First-principles data

1. surface decomposition of Al(C$_2$H$_5$)$_3$Cl* to Al(C$_2$H$_5$)$_3$* + Cl* on the Al termination of Al$_3$Ti(110): RPBE//rev-vdW-DF2 (remark: only an estimate, as no saddle converged; a reactant or product has no intact minimum; further bonds break past the saddle) reaction barrier measured from the adsorbed reactant 0.43 eV
2. CH$_3$CC* dissociation to CH$_2$CC* + H* at the (110) surface of tungsten: optB88-vdW//rev-vdW-DF2 (remark: the same calculation in rev-vdW-DF2 missed its lab check) reaction barrier measured from the adsorbed reactant 0.80 eV
3. the reaction SiH2I2* → SiHI2* + H* on Si-terminated TiSi(210) (axes b < c < a): optB88-vdW//rev-vdW-DF2 (remark: the same calculation in rev-vdW-DF2 missed its lab check; it probably has a faster way to split) reaction barrier measured from the adsorbed reactant 0.31 eV, transition-state energy relative to the gas-phase reactant -1.70 eV
4. the reaction Ta(NH)F5* → Ta(NH)F4* + F* on N-terminated ε-TaN(10-11): RPBE//rev-vdW-DF2 (remark: the barrier may be far too high, as the path may not begin at the reactant's lowest pose) reaction barrier measured from the adsorbed reactant 0.54 eV
5. dissociation step Al(C5H7O2)* → Al* + C5H7O2* (C5H7O2 = acetylacetonate) on Cu(111), acac: acetylacetonate: r2SCAN+rVV10//rev-vdW-DF2 (remark: the same calculation in rev-vdW-DF2 missed its lab check) reaction barrier measured from the adsorbed reactant 2.31 eV
6. CH$_3$CHCHC* dissociation to CH$_3$CCHC* + H* at the (10$\bar{1}$5) surface of ruthenium: RPBE//rev-vdW-DF2 reaction barrier measured from the adsorbed reactant 0.34 eV
7. reaction MoO2(acac)2* → MoO(acac)2* + O* on Mo(110) precovered with 9.1 H per nm², 1.75 nm² cell, acac: acetylacetonate: RPBE//rev-vdW-DF2 (remark: the barrier may be too high, as the path starts above the reactants' lowest state; only an estimate, as no saddle converged) reaction barrier measured from the adsorbed reactant 0.81 eV, transition-state energy relative to the gas-phase reactant -1.41 eV
8. splitting of surface-bound MoI into adsorbed molybdenum and iodine atoms on Si-terminated tetragonal MoSi$_2$(112): RPBE//rev-vdW-DF2 reaction barrier measured from the adsorbed reactant 0.82 eV
9. bond scission of adsorbed SiCl$_2$CH$_3$ that gives CH$_3$* and SiCl$_2$* on Si-terminated WSi$_2$(112) with the tetragonal crystal structure: optB88-vdW//rev-vdW-DF2 (remark: the same calculation in rev-vdW-DF2 missed its lab check; only an estimate, as no saddle converged) reaction barrier measured from the adsorbed reactant 1.14 eV
10. elementary step CH$_2$C(C)NH$_2$* → CH$_2$CC* + NH$_2$* on the Mo/N termination of β-Mo$_2$N(001): rev-vdW-DF2 (remark: this method missed its lab check; the program warned about an electronic state) reaction barrier measured from the adsorbed reactant 1.07 eV
11. reaction Ru(chd)* → Ru* + chd* on Ru/Si-terminated CsCl-type RuSi(110), chd: 1,3-cyclohexadiene: RPBE//rev-vdW-DF2 (remark: only an estimate, as no saddle converged) reaction barrier measured from the adsorbed reactant 2.36 eV
12. HCl* → Cl* + H* on CO-precovered Ir(111) (5.8 CO/nm²), 1.03 nm² of surface per periodic cell: optB88-vdW//rev-vdW-DF2 (remark: the same calculation in rev-vdW-DF2 missed its lab check on clean surfaces' barriers) reaction barrier measured from the adsorbed reactant 0.09 eV, E$_a$,rev (from separately adsorbed products) 0.96 eV
13. SiClF$_2$* → SiF$_2$* + Cl* on Co/Si-terminated CoSi$_2$(110): r2SCAN+rVV10//rev-vdW-DF2 (remark: the same calculation in rev-vdW-DF2 missed its lab check; the saddle has no imaginary mode on a rigid slab) reaction barrier measured from the adsorbed reactant 0.07 eV
14. fragmentation of adsorbed SiH$_3$N(CH$_3$)$_2$ into N(CH$_3$)$_2$ and SiH$_3$ adspecies on Si-terminated TiSi$_2$(111), Strukturbericht C54: RPBE//rev-vdW-DF2 (remark: only an estimate, as no saddle converged) reaction barrier measured from the adsorbed reactant 0.34 eV, transition-state energy relative to the gas-phase reactant 0.33 eV
15. reaction C2* → 2 C* on Al/Sc-terminated Al3Sc(111) precovered with 13.8 Al per nm², 1.16 nm² of surface per periodic cell: RPBE//rev-vdW-DF2 reaction barrier measured from the adsorbed reactant 0.33 eV, E$_a$,rev (from separately adsorbed products) 1.31 eV, transition-state destabilisation relative to the clean surface, both energies referenced to the gas (positive = less stable) -0.47 eV
16. reaction Co(tmeda)* → Co(CH3N(CH3)CH2CHN(CH3)CH3)* + H* on Al/Co-terminated CoAl(110), tmeda: tetramethylethylenediamine: r2SCAN+rVV10//rev-vdW-DF2 (remark: the same calculation in rev-vdW-DF2 missed its lab check; the energy of spin polarization is rev-vdW-DF2's; may be too high, as its change with spin is borrowed; the barrier may be too low, as DFT didn't follow the whole path; the slab's lower magnetic state isn't used) reaction barrier measured from the adsorbed reactant 1.10 eV
17. decomposition of surface-bound CH$_3$NCH$_2$ to surface-bound CH$_3$N and CH$_2$ on aluminum-terminated Al$_3$Ta(110): rev-vdW-DF2 (remark: this method missed its lab check) reaction barrier measured from the adsorbed reactant 1.00 eV, transition-state energy relative to the gas-phase reactant -0.58 eV
18. CH$_3$Cl* dissociation to CH$_3$* + Cl* at the (211) surface of rhodium: r2SCAN+rVV10//rev-vdW-DF2 (remark: the same calculation in rev-vdW-DF2 missed its lab check; the slab's lower magnetic state isn't used) reaction barrier measured from the adsorbed reactant 0.56 eV, transition-state energy relative to the gas-phase reactant -0.49 eV
19. AlH(CH$_3$)$_2$* → Al(CH$_3$)$_2$* + H* on Al/Ni-terminated NiAl(110): r2SCAN+rVV10//rev-vdW-DF2 (remark: the same calculation in rev-vdW-DF2 missed its lab check) reaction barrier measured from the adsorbed reactant 0.05 eV, transition-state energy relative to the gas-phase reactant -2.04 eV
20. the reaction CCCHCCC* → CCHCC* + C2* on Al/Ir-terminated IrAl(110): r2SCAN+rVV10//rev-vdW-DF2 (remark: the same calculation in rev-vdW-DF2 missed its lab check) reaction barrier measured from the adsorbed reactant 1.42 eV
21. surface decomposition of CH$_3$O* to CH$_3$* + O* on the Si termination of NiSi$_2$(111): rev-vdW-DF2 (remark: this method missed its lab check) reaction barrier measured from the adsorbed reactant 2.29 eV
22. surface decomposition of SiH$_2$Cl* to SiH$_2$* + Cl* on the Si termination of TaSi$_2$(10$\bar{1}$2): r2SCAN+rVV10//rev-vdW-DF2 (remark: the same calculation in rev-vdW-DF2 missed its lab check) reaction barrier measured from the adsorbed reactant 0.32 eV
23. reaction Ti(CH3)* → Ti* + CH3* on Al-terminated γ-TiAl(110): rev-vdW-DF2 (remark: this method missed its lab check) reaction barrier measured from the adsorbed reactant 1.01 eV
24. Ti(NH)F* → Ti(NH)* + F* on N/Ti-terminated TiN(100): optB88-vdW//rev-vdW-DF2 (remark: the same calculation in rev-vdW-DF2 missed its lab check) reaction barrier measured from the adsorbed reactant 2.07 eV
25. surface reaction IrH(PF$_3$)(a) → IrH(a) + PF$_3$(a) over Si-terminated IrSi(011) (axes b < a < c): optB88-vdW//rev-vdW-DF2 (remark: the same calculation in rev-vdW-DF2 missed its lab check; a much lower path may exist; only an estimate, as no saddle converged) reaction barrier measured from the adsorbed reactant 1.89 eV
26. CH$_3$CC* dissociation into CH$_2$CC* + H* on ScSi(010) (Sc/Si termination, c < a < b setting): r2SCAN+rVV10//rev-vdW-DF2 (remark: the same calculation in rev-vdW-DF2 missed its lab check) reaction barrier measured from the adsorbed reactant 0.86 eV
27. decomposition of adsorbed CH$_3$N(C)CH to adsorbed CH$_3$NC and adsorbed CH on the Ni(111) surface: r2SCAN+rVV10//rev-vdW-DF2 (remark: the same calculation in rev-vdW-DF2 missed its lab check) reaction barrier measured from the adsorbed reactant 0.44 eV
28. reaction Al(CH3CH(CH2)CH3)3* → Al(CH3CH(CH2)CH3)2* + CH3CH(CH2)CH3* on Al-terminated θ-CuAl2(001) precovered with 1.1 acac per nm², 1.83 nm² cell, acac: acetylacetonate: rev-vdW-DF2 (remark: this method missed its lab check on clean surfaces' barriers; the surface itself rearranges; the barrier may be too high, as the path starts above the reactants' lowest state; the layer rearranges into a higher form than its reference, and a lower one may exist) reaction barrier measured from the adsorbed reactant 0.52 eV
29. decomposition of surface-bound MoO(OH) to surface-bound MoO and OH on silicon-terminated Mo$_5$Si$_3$(110): r2SCAN+rVV10//rev-vdW-DF2 (remark: the same calculation in rev-vdW-DF2 missed its lab check; only an estimate, as no saddle converged) reaction barrier measured from the adsorbed reactant 0.51 eV
30. CH$_3$C(CH$_3$)N* dissociation to CH$_3$C(CH$_2$)N* + H* at the (0001) surface of cobalt: RPBE//rev-vdW-DF2 reaction barrier measured from the adsorbed reactant 1.10 eV
31. scission of CH$_3$CHCH$_2$* into CH$_3$CHCH* and H* on Si-terminated MnP-type RhSi(011) (cell axes ordered b < a < c): r2SCAN+rVV10//rev-vdW-DF2 (remark: the same calculation in rev-vdW-DF2 missed its lab check) reaction barrier measured from the adsorbed reactant 0.86 eV, transition-state energy relative to the gas-phase reactant -0.24 eV
32. surface decomposition of SiBr$_2$I* to SiBr$_2$* + I* on the Si termination of NbSi$_2$(10$\bar{1}$2): RPBE//rev-vdW-DF2 reaction barrier measured from the adsorbed reactant 0.09 eV